Computed values

DFT (PBEsol) predicts that Co7Rh3 (space group P-6m2, no. 187) has a density of states within about 0.4 eV of the Fermi level of 1.173 states/eV per atom, a spin polarisation near the Fermi level of -15.53 %, a shear modulus (Hill average) of 119.5 GPa, a Young's modulus (Hill average) of 308.3 GPa, an elastic constant C11 of 417.2 GPa and an elastic constant C12 of 176.3 GPa. BLYP gives a substitutional nitrogen impurity at the carbon site (N_{C}) (next to 1 C) in YC2 (yttrium dicarbide) (space group C2/m, no. 12) (substitution level 1/16) a density of states within about 0.4 eV of the Fermi level of 0.145 states/eV per atom. WC gives Ti3WO8 (space group P2/m, no. 10) a density of states within about 0.4 eV of the Fermi level of 0.453 states/eV per atom. DFT (PBEsol) predicts that Ni5PdSe8 (space group F-43m, no. 216) has a density of states within about 0.4 eV of the Fermi level of 0.597 states/eV per atom. r2SCAN meta-GGA predicts that a neutral tungsten antisite on the selenium site (W_{Se}) (site 5 of 6) in W3TaS2Se6 (space group Pm, no. 6) (24-atom simulation cell) has a density of states within about 0.4 eV of the Fermi level of 0.400 states/eV per atom. HSE06 hybrid DFT gives FeNi4Zn3 (space group P4/mmm) a density of states within about 0.4 eV of the Fermi level of 0.261 states/eV per atom, a spin polarisation near the Fermi level of -4.54 % and a largest spin moment on one atom of 3.404 μB. r2SCAN meta-GGA gives a neutral Ga vacancy in BaAu2GaSi (space group P4/nmm) (30-atom cell) a density of states within about 0.4 eV of the Fermi level of 0.510 states/eV per atom. DFT (PBEsol) gives Ge substituting for Al in IrCoPtAl (space group P4mm) (25% Ge) a density of states within about 0.4 eV of the Fermi level of 0.810 states/eV per atom, a spin polarisation near the Fermi level of -48.04 %, a net spin moment of the cell of 9.398 μB and a largest spin moment on one atom of 1.917 μB.